First-principles data

Task: estimate the GGA-PBEsol result for SrNiS3 in P63/mmc (remark: doubtful: the cell is unstable against strain in DFT).
Answer: elastic stiffness coefficient c11 60.35 GPa, elastic stiffness coefficient c12 44.09 GPa, elastic stiffness coefficient c13 39.84 GPa, elastic stiffness coefficient c33 71.58 GPa and elastic stiffness coefficient c44 -21.39 GPa

Q: What does HSE03 give for the (100) face of Ag₂CaGeSi in I4mm, tetragonal (thickness t = 6.4 Å) (remark: doubtful: it includes the strain energy of another functional's geometry)?
A: The E_surf is 1.00 J m-2.

Q: What does HSE give for Ga₄Y₅ in C2/m, monoclinic?
A: The average volume per atom is 25.0 Å³/atom.

Task: estimate the r²SCAN+D3(BJ) result for the P(Se) defect in ZrSe₂ in C2/m, monoclinic (1/24 substitution).
Answer: a 6.533 angstrom, cell length b 3.787 angstrom, c 6.642 angstrom, average distance from the impurity site to the 3 nearest atoms 2.536 angstrom and change in cell volume per atom -1.249 %

Task: estimate the HSE result for In3Ga4P2As5 in Cm.
Answer: compression modulus 68 GPa

Q: What does HSEsol give for InSnAu₄Sb₂Bi₄ in Pm, monoclinic?
A: The calculated bandgap energy is 0.00 eV.

Q: What does GGA-PBEsol give for the Te(Se) defect (site 6 of 6) in SnPSe₃ in Pc, monoclinic (Te doping level: 8.33%) (remark: doubtful: the cells may differ in a second way, such as a distortion that only some of them made, so their differences needn't come from the stated change)?
A: The a is 6.938 angstrom, the cell length b is 7.607 angstrom, the c is 11.61 angstrom and the change in cell volume per atom is 2.066 %.

Task: estimate the r²SCAN result for a neutral La vacancy in SrLa2Ag2Al7 in C2/m (36-atom cell).
Answer: average outward breathing displacement of the defect's nearest neighbours -0.025 angstrom and maximum host-atom displacement 0.232 angstrom

Q: What does MACE-MPA-0 (machine-learned potential) give for the Hᵢ⁰ defect in CuBaSi in P4/nmm, tetragonal (supercell size: 24 atoms, reference: pure elements)?
A: The formation energy is -0.49 eV.

Task: estimate the DFT-LDA result for the As(Se) defect (site 3 of 4) in Mo₃TiSe₈ in Pmm2, orthorhombic (1/16 substitution) (remark: doubtful: it includes the strain energy of another functional's geometry).
Answer: energy of substitution 1.44 eV

Q: What does GGA-PBEsol give for the v(Cu)⁰ defect in Sn₂CuAg₅ in Fmm2, orthorhombic (supercell size: 32 atoms, reference: pure elements)?
A: The formation energy is 0.20 eV.

Q: What does PBEsol+D3(BJ) give for the (010) face of RbGeF₂Cl in P2₁/m, monoclinic (thickness t = 18.0 Å)?
A: The E_vac − E_CBM is 2.39 eV.

Task: estimate the HSE12 result for the (110) face of Ru₂Ti₃ in P4/mmm, tetragonal (thickness t = 8.6 Å).
Answer: DOS within ~0.2 eV of EF 0.453 states/eV per atom

Task: estimate the r²SCAN result for the (0001) face of LuLaO₃ in R3̄, rhombohedral (thickness t = 10.2 Å).
Answer: ionization potential (IP) 2.66 eV

Task: estimate the HSE result for the Ga(Fe) defect (15-fold site) in Fe₅Si₃ in P6₃/mcm, hexagonal (1/20 substitution).
Answer: energy of substitution 1.11 eV

Q: What does r²SCAN give for Zn substituting for Co (11-fold site) in FeCo2Ge2 in Pmma (1 in 12)?
A: The DOS within ~0.4 eV of EF is 0.571 states/eV per atom, the DOS spin polarization near EF is -28.69 %, the net spin magnetisation per cell is 20.6 μ_B and the maximum spin magnetic moment on a single atom is 2.842 μ_B.

Q: What does HSE give for the (10-10) surface of KYTe2 in R-3m (7.7 Å film)?
A: The calculated bandgap energy is 1.05 eV.

Task: estimate the HSE06@PBE result for the (010) face of GeSiO₄ in Pc, monoclinic (thickness t = 7.1 Å).
Answer: calculated smallest valence-to-conduction band gap at the same k-point 5.001 eV

Q: What does DFT-LDA give for a (010) film of TiPt2 (about 8 Å thick, with Ag for the outermost Pt)?
A: The total magnetic moment per atom is 0.09 μB per atom.

Task: estimate the r²SCAN+D4 result for the S(Cl) defect in InAgCs₂Cl₆ in I4/mmm, tetragonal (1/18 substitution).
Answer: net spin magnetisation per cell 1 μ_B and maximum spin magnetic moment on a single atom 0.526 μ_B

Q: What does MACE-MPA-0 (machine-learned potential) give for the (100) face of IrCs₂ClBr₅ in I4mm, tetragonal (thickness t = 3.7 Å)?
A: The E_surf is 0.12 J m-2.

Q: What does r²SCAN give for the (0001) face of GaZn₈Ni₆ in R3̄, rhombohedral (thickness t = 9.7 Å)?
A: The DOS within ~0.2 eV of EF is 0.596 states/eV per atom.

Task: estimate the DFT-LDA result for the (100) face of InZrSc₂ in I4/mmm, tetragonal (thickness t = 6.6 Å).
Answer: work function φ 3.61 eV

Q: What does BLYP give for Ta substituting for Nb in NbSn5 in Pmma (1 in 4)?
A: The DOS within ~0.4 eV of EF is 0.475 states/eV per atom.

Q: What does HSE give for a (110) slab of IrW (~8 Å thick ({100} of the parent cubic lattice))?
A: The calculated bandgap energy is 0.00 eV.

Q: What does GGA-PBEsol give for Al₂GaInBSb₅ in Cm, monoclinic?
A: The average volume per atom is 27.5 Å³/atom.

Q: What does vdW-DF3-opt2 give for the (101) face of Al₂Cu₄Y in I4/mmm, tetragonal (thickness t = 7.9 Å)?
A: The work function φ is 4.92 eV.

Task: estimate the r²SCAN result for Ti2V3Cu in R-3m.
Answer: DOS within ~0.4 eV of EF 1.114 states/eV per atom

Q: What does HSE give for the (101̄1) face of AlCu₄ in P3̄m1, trigonal (thickness t = 9.0 Å)?
A: The DOS within ~0.2 eV of EF is 0.269 states/eV per atom.

Q: What does SevenNet-l3i5 (machine-learned potential) give for MgPbAsO₄Cl in C2/c, monoclinic?
A: The E_f is -1.52 eV/atom.

Q: What does r²SCAN give for the In(Zn) defect (site 3 of 3) in AlZn₇ in P6̄m2, hexagonal (1/21 substitution)?
A: The DOS within ~0.4 eV of EF is 0.244 states/eV per atom.

Q: What does r²SCAN+D3(BJ) give for Bi₂BaLi₄ in R3̄m, rhombohedral?
A: The harmonic mean of the directional hole effective masses is 0.257 m0.